Simulation summary

crystal	system	method	remark	sphere-integrated spin magnetization of the escaping fragment at 19.3 fs [μ_B]	sphere-integrated spin magnetization of the escaping fragment at 40.3 fs [μ_B]	sphere-integrated spin magnetization of the escaping fragment at 66.97 fs [μ_B]	sphere-integrated spin magnetization of the escaping fragment at 98.47 fs [μ_B]	sphere-integrated spin magnetization of the escaping fragment at 137.47 fs [μ_B]	sphere-integrated spin magnetization of the escaping fragment at 183.97 fs [μ_B]
initially clean a-HfO2 carrying 5.0 HCl per square nanometre	recoil ejection of HfCl3 from the surface, outward-normal kick to the whole HfCl3 group incl. shared ligands, 3 Hf-O and 2 Cl-Hf bonds to the surface, Hf 2.27 Å below the highest atom, 1.19 nm² cell, 0 K, one trajectory, 11.77 eV recoil, departing fragment = kicked atoms plus ligands that stayed on them, minus any that broke away	r²SCAN molecular dynamics	may be off, as the trajectory didn't conserve energy well; a learned potential made the glass	0.00	0.00	0.00	0.00	0.00	0.00